First-principles data

GGA-PBEsol gives Al8 Ni1 Pt3 (Pm-3m) an enthalpy of formation of -0.77 eV atom⁻¹.

r²SCAN predicts that Ca6 Se8 Zr1 (Fm-3m) has an enthalpy of formation of -2.17 eV atom⁻¹.

HSE predicts that magnesium tungstate (MgWO4) (P2_1/c) (remark: doubtful: two programs disagree under PBEsol) has an enthalpy of formation of -2.43 eV atom⁻¹. In experiments on MgWO4 (monoclinic, P2/c), the formation enthalpy is -1533.9 kJ/mol (298 K).

HSE predicts that C1 Ca1 Sn1 Y2 (P4/mmm) (remark: doubtful: it includes the strain energy of another functional's geometry) has an enthalpy of formation of -0.67 eV atom⁻¹.